## low-cristobalite SiO₂(101) surface with 4.9 Cl per 100 Å², etch step (*O)SiCl3 + HCl(g) → *OH + SiCl4(g) (HCl breaking the last Si-O back bond; once the site has reacted with 2 HCl), computational cell spanning 1.63 nm² in the surface plane
r2SCAN+rVV10 results
slab HOMO energy vs. vacuum before the reaction step: -8.27 eV
E_LUMO − E_vac of the slab before reaction: -1.70 eV
change in surface-normal dipole per cell at the TS vs. the pre-reaction surface (outward positive): -0.55 e Å

## a-Si₃N₄ (NH₂ areal density = 4.3 nm⁻², NH areal density = 4.3 nm⁻²), etch step (*N)3SiF + HCl(g) → (*N)2SiClF + *NH (HCl breaking the Si-N back bond), attack on the 1.73 Å bond of the Si with pre-reaction bonds to F (1.60 Å) and N (1.73, 1.76, 1.78 Å), in a cell of 1.16 nm²
r2SCAN+rVV10 results
remark: one patch of a glass that a learned potential made; one site of one small amorphous model; the surface is metastable, as it has a lower form
slab HOMO energy vs. vacuum before the reaction step: -4.91 eV
E_LUMO − E_vac of the slab before reaction: -1.03 eV

## H-covered Si(001)-2×1, reaction GeH3SiH3(g) + H* → SiH3* + GeH4(g) (exchange with a surface group; the molecule's Si atom gives one of its own H atoms to the leaving group, and takes the surface's) at a surface Ge atom next to Si, 2.36 nm² cell
r2SCAN+rVV10 results
remark: its k-points omit Γ, so the gap may be too wide
slab HOMO energy vs. vacuum before reaction: -5.38 eV
vacuum-referenced LUMO level of the slab prior to the reaction: -3.39 eV
E_HOMO (slab, vs. vacuum, after reaction, any gas product removed): -5.37 eV

## Si(111), with one H on each top Si atom, etch step (*Si)3Si(OCH3) + HF(g) → (*Si)2SiF(OCH3) + *SiH (HF breaking the Si-Si back bond), 1.15 nm² cell
r2SCAN+rVV10 results
remark: its k-points omit Γ, so the gap may be too wide
slab HOMO energy vs. vacuum before the reaction step: -4.88 eV
E_LUMO − E_vac of the slab before reaction: -3.46 eV